Zr2GaN (P63/mmc), ion: N, by: vacancy, directions: 1
functional: r2SCAN (on a learned potential's structures, which DFT didn't relax again where its forces were small, with any size correction from that potential's own relaxations)
activation energy for nitrogen migration by the vacancy mechanism along the most favourable path: 2.74 eV